DFT results

1. Sc4RuInGa2 in R-3m, neutral vacant Ru site, 32-atom simulation cell: HSE density of states within about 0.4 eV of the Fermi level 0.328 states/eV per atom
2. Ga2BAs2Sb in Imm2: HSE calculated band gap 1.3 eV
3. TiV in P4/nmm, substitutional Zr impurity at the Ti site, 1 of 16 replaced: HSE substitution energy 0.2 eV
4. BaRhBiO6 in P312, (11-20) surface, slab thickness = 8.1 Å: GGA-PBEsol mean distance to the nearest neighbour 1.979 Å, distance between the film's outermost nuclei 7.814 Å, shortest distance between two atoms 1.723 Å
5. Y4CSn2 in I4/mmm, (100) surface, slab thickness = 7.1 Å: GGA-PBEsol work function 3.2 eV
6. Cd2ZnSSe2 in P3m1, neutral H interstitial defect, 36-atom simulation cell: r²SCAN largest shift of a host atom 0.582 Å
7. A15 trimolybdenum silicide in Pm-3n, substitutional Ca impurity at the Mo site, 1 of 24 replaced: r²SCAN substitution energy 2.9 eV
8. Cr3Fe3GeAs2 in P31m, substitutional Mn impurity at the Fe site, 1 of 9 replaced: GGA-PBEsol (remark: doubtful) substitution energy 0.1 eV
9. Ti2MoGe2Si4 in C222, substitutional Ga impurity at the Ge site, 1 of 8 replaced: r²SCAN lattice constant a 4.754 Å, lattice constant b 8.268 Å, lattice constant c 6.550 Å, mean distance from the doped site to its 10 nearest neighbours 2.687 Å, change in volume per atom 0.052 %
10. SrHgPb in Cmc21: r²SCAN lattice constant a 5.054 Å, lattice constant b 8.735 Å, lattice constant c 8.299 Å
11. Pd5Pt3Si in Imm2: r²SCAN density of states within about 0.4 eV of the Fermi level 0.943 states/eV per atom
12. Cu3SbSe4 in I-42m: optB86b-vdW density of states within about 0.4 eV of the Fermi level 0.381 states/eV per atom
13. Ag3Te in Pm-3m, neutral vacant Te site, 32-atom simulation cell: rev-vdW-DF2 density of states within about 0.4 eV of the Fermi level 0.270 states/eV per atom
14. CuZn3InS5 in P1, substitutional Cl impurity at the S site (site 2 of 10), Cl doping level: 5%: SOGGA (remark: doubtful: the moment doesn't fit the electron count, so bands are partly filled on this k-mesh) net spin moment of the cell 0.748 μB, largest spin moment on one atom 0.206 μB
15. Ag9Cu in P4/m, (101) surface, 6.8 Å film: rev-vdW-DF2 work function 4.4 eV
16. Ba6HfZr3O14 in Amm2: GGA-PBEsol volume 16 Å³ per atom